DFT results

gas-phase reaction BiH3 + H2O → BiH2(OH) + H2 / ωB97M(2)//PBE0-D3(BJ) (remark: not checked against measurements; the barrier from the reactants' complex may be much higher) / one-step enthalpic barrier at 298 K, measured from the isolated reactants 159.7 kJ/mol
pristine Al(111), N atom (in C2H6N; bonded to 2 C, and to Al of the surface) of the adsorbed product of the step SiMe3(NMe2) → SiMe3* + NMe2*, surface concentration Γ = 0.91 nm⁻² / PBEsol ΔSCF on r2SCAN+rVV10 geometries (remark: not checked against measurements; the product may have lower forms) / shift in nitrogen 1s binding energy, after adding the work function of the surface without adsorbate, from that of N bonded to 2 C and one Si in N,N-dimethyltrimethylsilylamine vapour -2.15 eV
a-InGaZnO (In:Ga:Zn = 2:3:1), Zn atom (neighbours O at 1.91, 1.97, 2.03, 2.09 and 2.47 Å; nearest metal In at 2.91 Å; 4.85 Å from the defect) at an O vacancy (charge +1; the missing O was bonded to 2 In and 1 Ga; nearest metals In at 1.7 Å, Ga at 1.8 Å, In at 2.5 Å, Ga at 2.9 Å and Zn at 3.0 Å) / LAK on r2SCAN geometries (remark: a learned potential made the glass; this form is never the stable one in HSE06) / local s spin magnetization inside the PAW sphere 0.004 electrons / atomic p spin population (PAW sphere) 0.004 electrons / d spin density integrated over the atom's PAW sphere 0.002 electrons
the reaction CH2CHNH2* → CH2CHNH* + H* on Al/Ni-terminated NiAl(110) / harmonic transition-state theory on RPBE//rev-vdW-DF2 / base-10 logarithm of the forward reaction rate constant in s⁻¹ at 200 °C 4.7 / base-10 logarithm of the forward reaction rate constant in s⁻¹ at 300 °C 6.2 / base-10 logarithm of the forward reaction rate constant in s⁻¹ at 400 °C 7.2 / log10 of the site-normalized backward rate constant in s⁻¹ at unit coverages, 300 °C 5.9 / log10 of the reaction probability per gas-surface collision at 300 °C -12.6
the aqueous oxidation of the Si-Si bond of Si(OH)3-SiH3 (a cluster model of silicon) by H2O2 with HF, 3 further explicit waters, etchant at 1 mol/L, its parts already together, multistep oxidation / ωB97M-V/C-PCM//B3LYP-D4 (remark: this method missed its lab check) / activation free energy at 25 °C (largest rise from the reactants or any earlier minimum) 98.6 kJ/mol / log10 of the per-bond transition state theory rate in s⁻¹ at 25 °C with 1 M preformed etchant complex -4.5
CF3CHO on the (211) surface of iridium / optB88-vdW//rev-vdW-DF2 (remark: the same calculation in rev-vdW-DF2 missed its lab check on binding energies) / free energy of adsorption with harmonic vibrational contributions at 200 °C and 10 Pa -0.53 eV / free energy of adsorption with harmonic vibrational contributions at 300 °C and 10 Pa -0.25 eV / free energy of adsorption with harmonic vibrational contributions at 400 °C and 10 Pa 0.03 eV
amorphous HfO2 surface with an OH density of 6.7 nm⁻², reaction O-H* + Ru(EtCp)2 → O-Ru(EtCp)* + EtCpH (Ru(EtCp)2 = bis(ethylcyclopentadienyl)ruthenium) at a full inhibitor layer of butylphosphonic acid (bound by BuPO3H2 + OH* → PC4H10O3* + H2O; 3.3 per nm²), less one molecule per cell,, lateral cell area: 1.19 nm² / HSE06-D3(BJ)//r2SCAN+rVV10 (remark: not checked against measurements; an unconfirmed saddle; one patch of a glass that a learned potential made) / transition-state energy relative to the separated reactants 0.85 eV / E_a from the adsorbed state 2.21 eV / ΔE_TS, inhibited minus uninhibited surface, each at its best site 0.12 eV
dissociative (e,2e) ionization of gas-phase Nb(SH)4 to SH⁺ and neutral Nb(SH)3 / PBE0-D3(BJ)//ωB97X-D3(BJ) (remark: not checked against measurements) / thermodynamic threshold (T = 0 K) 13.84 eV
F atom loss from gaseous HfF3(OH) to form HfF2(OH) / B2GP-PLYP-D3(BJ)//ωB97X-D3(BJ) (remark: not checked against measurements) / bond cleavage energy at 0 K 6.93 eV
Ti2AlN (P63/mmc), averaged over orientations, single crystal with fully diffuse surfaces / r2SCAN + a Boltzmann size-effect model (remark: not checked against measurements; its bulk resistivity comes from a calculation that missed its lab check) / thin-film resistivity at 295 K and 5 nm thickness 32.2 μΩ·cm / thin-film resistivity at 295 K and 10 nm thickness 25.3 μΩ·cm / thin-film resistivity at 295 K and 20 nm thickness 21.7 μΩ·cm / thin-film resistivity at 295 K and 50 nm thickness 19.6 μΩ·cm
α-aluminium oxide, P_Al defect, charge +1, spin 1/2, about C3 symmetry, nucleus: O with 1 P at 1.64 Å and 3 Al at 1.94 to 2.16 Å, 1.64 Å from the atom with the most spin, mean of 3 alike / hybrid DFT (HSE06) (remark: this charge is never the stable one) / Fermi contact hyperfine coupling a_iso of ¹⁷O -50.7 MHz / ¹⁷O dipolar hyperfine coupling T (A∥ = a_iso + 2T) -9.57 MHz / ¹⁷O quadrupolar coupling constant C_Q -6.08 MHz / nuclear quadrupole coupling asymmetry η 0.45 / ∫(ρ↑ − ρ↓) dV over the atom's Voronoi cell 0.053 electrons / integrated s spin density inside the atomic PAW sphere 0.006 electrons
amorphous In-Ga-Zn oxide (In:Ga:Zn = 3:1:2), O atom (of a hydroxyl; neighbours Zn at 1.94 Å (which has 4 O), In at 2.23 Å (6 O), Ga at 2.33 Å (5 O); H at 0.980 Å; 0.98 Å from the defect) at interstitial H (charge -1; as a hydroxyl; nearest metals Zn at 2.5 Å, Ga at 2.9 Å, In at 2.9 Å, Ga at 2.9 Å and In at 3.0 Å) / LAK on r2SCAN geometries (remark: such values missed their lab check; a learned potential made the glass; it may ionize in a larger cell; metals trap two of the electrons, and in HSE06 such forms are almost never as stable as charge +1) / ¹⁷O quadrupolar coupling constant C_Q -5.59 MHz / asymmetry parameter of the nuclear quadrupole interaction 0.49
Cl adatom defect in free-standing monolayer MoSi2N4 / r2SCAN+rVV10 (remark: such values missed their lab check) / (0/1+) thermodynamic transition level above the valence band edge -0.21 eV / (0/1+) thermodynamic transition level below the conduction band edge 2.11 eV / CTL (+1/0) w.r.t. vacuum -5.68 eV / (1−/0) thermodynamic transition level above the valence band edge 0.63 eV / (1−/0) thermodynamic transition level below the conduction band edge 1.27 eV / CTL (0/-1) w.r.t. vacuum -4.84 eV
ZrCl4 adsorbed on TiN(111), with a full layer of NH in the places of the next N, coverage 1.08 per nm², intact / vdW-DF2 (remark: not checked against measurements; an idealized termination) / adsorption energy, defined as E(adsorbate/surface) − E(surface) − E(free adsorbate) -0.67 eV
wurtzite Al0.67Sc0.33N alloyed with Ga at 25% of the cation sites, zero stress, one Al20Sc16Ga12N48 special quasirandom structure (SQS), single-domain / hybrid DFT (HSE06) (remark: not checked against measurements) / stiffness coefficient C11 306 GPa / stiffness coefficient C12 146 GPa / stiffness coefficient C13 129 GPa / stiffness coefficient C33 223 GPa / stiffness coefficient C44 95 GPa
c-elemental silicon, Nb_i defect, charge +1, spin 1, about C3v symmetry, nucleus: Si with 4 Si at 2.33 to 2.46 Å and 1 Nb at 2.44 Å, 2.44 Å from the atom with the most spin / r2SCAN on HSE06 geometries (remark: sensitive to the k-mesh) / ∫(ρ↑ − ρ↓) dV over the atom's Voronoi cell 0.036 electrons
amorphous TiO2 surface with an OH density of 4.1 nm⁻², reaction O-H* + Ru(EtCp)2 → O-Ru(EtCp)* + EtCpH (Ru(EtCp)2 = bis(ethylcyclopentadienyl)ruthenium), lateral cell area: 1.46 nm² / optB88-vdW//r2SCAN+rVV10 (remark: not checked against measurements; one patch of a glass that a learned potential made) / adsorbed-product state energy with respect to the isolated reactants -0.64 eV / ΔE, separated reactants → separated products 0.92 eV / by-product desorption energy 1.56 eV
Si3N4(10-10) (β phase, clean surface + 1.5 adsorbed HF per nm²), lateral cell area of 1.32 nm² / HSE06//r2SCAN+rVV10 (remark: a rebuilt layer, which a real surface needn't reach) / surface-modification-induced change in vacuum level relative to the electrostatic potential at the slab center -0.33 eV
wurtzite GaN with Zn on 2.08% of the cation sites and O on 2.08% of the anion sites, stress-free, one quasi-random Ga47ZnN47O cell / DFT (LDA) (remark: not checked against measurements) / longitudinal wave velocity along the c axis at constant electric displacement 8.09 km s⁻¹
MgO (Fm-3m), B on Mg's site next to interstitial H, charge +2, Cs symmetry, local vibrational mode: the 6th highest of 7 / DFT (r2SCAN) (remark: its lab check passed, but had no case like this) / harmonic frequency 760 1/cm / harmonic LVM frequency for ¹⁰B instead of ¹¹B at the defect B site 782 1/cm
Ir(111)/Pca2_1-Hf0.5Zr0.5O2(111)/Ir(111) junction in short circuit, 6 cation planes thick, ordered alloy, fcc Ir strained to fit the film, abrupt single-domain model, polarization counted from cubic fluorite, at the interface that the polarization points away from / r2SCAN+rVV10 (remark: not checked against measurements) / N_contacts/A for Zr(film)–Ir(electrode) 13.3 per nm² / minimum d(Zr–Ir) across the interface (film Zr, electrode Ir) 3.06 angstrom / average length of interfacial contacts between Zr atoms of the film and Ir atoms of the electrode 3.39 angstrom
amorphous InGaZnO4, O atom (bonded to 1 In and 3 Zn; to 2 In, 1 Ga and 1 Zn without the defect; 1.82 Å from the defect) at interstitial H (charge -1; as a hydroxyl; nearest metals Zn at 2.2 Å, Zn at 2.3 Å, Ga at 2.4 Å, In at 2.7 Å and In at 3.0 Å) / DFT (r2SCAN) (remark: not checked against measurements; a learned potential made the glass; it may ionize in a larger cell; metals trap two of the electrons, and in HSE06 such forms are almost never as stable as charge +1; includes a lasting rearrangement of the glass; without the cell's charged background, about 0.2 eV higher per unit of positive charge; with the core hole its sign may differ) / O 1s binding energy shift in the initial-state approximation, relative to the O mean in the pristine film 0.10 eV / initial-state O 1s core-level shift (CLS) from the same atom's binding energy in the pristine structure 0.18 eV
Br-transfer step from adsorbed SiBr2(CH3)2 to the Mo(110) surface, SiBr2(CH3)2* → SiBr(CH3)2* + Br* / harmonic transition-state theory on RPBE//rev-vdW-DF2 (remark: the barrier may be too low, as DFT didn't follow the whole path; the reactant is unbound in this method, so this means little) / base-10 logarithm of the forward reaction rate constant in s⁻¹ at 200 °C 9.4 / base-10 logarithm of the forward reaction rate constant in s⁻¹ at 300 °C 9.9 / base-10 logarithm of the forward reaction rate constant in s⁻¹ at 400 °C 10.3
pre-reactive complex for the protonolysis reaction HfCl4 + N2H4 → Hf(NH2NH)Cl3 + HCl in the gas phase, total electron spin 0 / PBE0-D3(BJ)//ωB97X-D3(BJ) (remark: not checked against measurements) / enthalpy at 298 K with respect to the infinitely separated reactants -106.8 kJ/mol